Within r²SCAN, the Ti(hcp)/Mo(bcc) interface in the (0001)/(110) orientation (the lowest in energy of 3 small samples, listed from the bottom up, matched at 14:15 surface cells, strained by up to 0.7%, close-packed rows parallel, with about 50% of the atoms exchanged at random between the two interfacial planes) (remark: the mixing is imposed, and needn't be stable) is found to have a minimum Ti-Mo distance between the bottom Ti layer and the top Mo layer of 2.62 Å.
Within r²SCAN, Ti at the Σ5 (210)[001] symmetric tilt grain boundary in bcc Mo (substituting for Mo, 1.13 solute atoms per nm²) (remark: the solute's site lies off the boundary plane) is found to have a minimum Ti-Mo distance of 2.73 Å, a net Bader charge of the Ti solute atom of 1.22 e and an additional expansion perpendicular to the boundary plane vs. the clean boundary of 0.00 Å.